First-principles data

hexagonal Mo4Hf9B(10-10) surface [P63/mmc] / DFT-r2SCAN / surface energy γ 2.29 J/m^2
orthorhombic Sn6NiBa2(001) surface [Amm2], NM calculation / DFT-r2SCAN / surface energy γ 0.53 J/m^2
tetragonal ordered Ge0.5Si0.5S2(110) surface [I-4] / r²SCAN+rVV10 / surface energy γ 0.66 J/m^2
cubic Y4Ge3(100) surface [I-43d] / DFT-r2SCAN / surface energy γ 1.27 J/m^2
orthorhombic IrTiGe(110) surface [Ima2] / DFT-r2SCAN / surface energy γ 1.66 J/m^2
trigonal Ta2CSe2(0001) surface [P3m1] / vdW-DF-cx / surface energy γ 0.21 J/m^2
SnTe5 [P-3m1], (01-11) surface / r²SCAN+rVV10 / surface energy γ 0.34 J/m^2
SmAuPb [P63/mmc], (11-24) surface / DFT-r2SCAN (remark: perhaps lowered by a distortion) / surface energy γ 0.71 J/m^2
GeMoO4 [I41md], (100) surface / DFT-r2SCAN / surface energy γ 1.07 J/m^2
orthorhombic TiHf2N2(130) surface [Immm] / DFT-r2SCAN / surface energy γ 1.65 J/m^2
tetragonal MnCd4Te5(210) surface [I-4] / r²SCAN+rVV10 / surface energy γ 0.40 J/m^2
Zr2BeAs [P21/m], (012) surface / DFT-r2SCAN / surface energy γ 1.80 J/m^2
orthorhombic VAgRb2Se4(013) surface [Fddd] / r²SCAN+rVV10 / surface energy γ 0.28 J/m^2
tetragonal BiIn2As(101) surface [I-42d] / r²SCAN+rVV10 / surface energy γ 0.64 J/m^2
monoclinic Sb4P3O16Se(111) surface [Cm] / r²SCAN+rVV10 (remark: perhaps lowered by a distortion) / surface energy γ 0.43 J/m^2
tetragonal MnKAs(001) surface [P4/nmm] / r²SCAN+rVV10 / surface energy γ 0.22 J/m^2
orthorhombic FeCe3C3(001) surface [Cmcm] / DFT-r2SCAN / surface energy γ 1.09 J/m^2
cubic Pt2Pr(311) surface [Fd-3m] / DFT-r2SCAN / surface energy γ 1.49 J/m^2
hexagonal ZnSrOSe(20-21) surface [P63mc] / DFT-r2SCAN / surface energy γ 0.67 J/m^2
orthorhombic Ta2ZrC2(010) surface [Immm] / r²SCAN+rVV10 / surface energy γ 2.56 J/m^2
monoclinic Nb2S3(10-1) surface [P21/m] / r²SCAN+rVV10 / surface energy γ 0.44 J/m^2
N3S3F3 [R-3], (10-11) surface / r²SCAN+rVV10 / surface energy γ 0.18 J/m^2
monoclinic Al2LiTe3I(010) surface [Cm] / r²SCAN+rVV10 / surface energy γ 0.50 J/m^2
orthorhombic Cr2VC(021) surface [Cmcm], NM calculation / DFT-r2SCAN / surface energy γ 3.20 J/m^2